Computed values

When the reaction C3H9OSi* + H* → C3H10OSi at a full inhibitor layer of (dimethylamino)trimethylsilane (bound by SiMe3(NMe2) + H* → SiC3H9* + C2H7N; 2.7 per nm²) on amorphous WO3 with 4.1 OH per nm² (a model of tungsten's native oxide) (1.46 nm² cell) is calculated with ωB97M-V//r²SCAN+rVV10 (remark: r2SCAN+rVV10 missed its lab check on layers' densities and losses; one patch of a glass that a learned potential made), the reaction energy (to the separated products) is 2.91 eV. We ran r²SCAN+rVV10 on the band of the O-H stretch of hydrogen-bonded OH bonded to Si (the higher in wavenumber of 2 such; one mode per cell) at the reacting site after the step O-H* + SiPh(OMe)3 → O-SiPh(OMe)2* + MeOH on OH-terminated α-cristobalite SiO2(101) with 4.9 single Si-OH groups per nm² (1.6 nm² cell) (remark: not checked against measurements; the product may have lower forms) and found that its infrared intensity (per cell, field normal to the surface) is 140 km/mol. When Gd- and Nb-codoped o-ZrO2 (Pca2₁), Gd at 12.5% and Nb at 12.5% of the cation sublattice (stress-free, one quasi-random Zr24Gd4Nb4O64 cell, single domain, axis 1 the long one and 3 along the polarization as counted from fluorite) is calculated with r²SCAN+rVV10 (remark: not checked against measurements), the elastic constant C11 is 304 GPa, the elastic constant C22 is 354 GPa, the elastic constant C33 is 332 GPa, the elastic constant C23 is 111 GPa, the elastic constant C13 is 84 GPa and the elastic constant C12 is 116 GPa. When Ba-substituted perovskite SrTiO3 (3 Ba on Sr sites per 4 formula units) (lowest arrangement found, (110) film clamped to the lattice of SrRuO3, space group Pmm2) is calculated with LDA (remark: not checked against measurements; for one orientation of the dopants), the calculated band gap is 1.89 eV. When a free-standing (001) slab of antipolar orthorhombic (Pbca) ZrO2 with 5 cation layers (indexed on a 10.1 × 5.3 × 5.1 Å cell, bare) is calculated with LDA on r²SCAN+rVV10 geometries (remark: not checked against measurements), the surface energy (mean of both faces) is 1.93 J/m², the energy relative to the bulk monoclinic (P21/c) phase is 666.0 meV per cation, the energy of the crystal that it was cut from relative to the bulk monoclinic (P21/c) phase is 26.4 meV per cation and the magnitude of the difference between its faces' vacuum levels is 0.00 eV. We ran DD-PBE0 on HSE06 geometries on the O self-interstitial (O_i) in hexagonal lanthanum(III) oxide (P-3m1, #164) (charge +1, spin 1/2, about Ci symmetry, nucleus: La with 7 O at 2.29 to 2.73 Å, 2.6 Å from the atom with the most spin, mean of 2 alike) (remark: this charge is never the stable one) and found that its net spin on the atom (in its Voronoi cell) is 0.000 electrons. When gaseous SiH2ClI⁻ (doublet, anion of: chloroiodosilane) is calculated with ωB97X-D3(BJ), the zero-point energy is 0.478 eV, the lowest harmonic wavenumber is 119 cm-1 and the highest harmonic wavenumber is 2188 cm-1. When gaseous RhCp(NCMe) (name: (acetonitrile)(cyclopentadienyl)rhodium) is calculated with ωB97M-V//ωB97X-D3(BJ) (remark: spin-contaminated), the C 2p share of the extra electron's orbital in the relaxed anion is 39 %, the Rh 4d share of the extra electron's orbital in the relaxed anion is 19 %, the N 2p share of the extra electron's orbital in the relaxed anion is 19 %, the C 2s share of the extra electron's orbital in the relaxed anion is 10 %, the H 1s share of the extra electron's orbital in the relaxed anion is 4 % and the share of the extra electron's orbital in the relaxed anion that lies outside the free atoms' occupied shells is 7 %.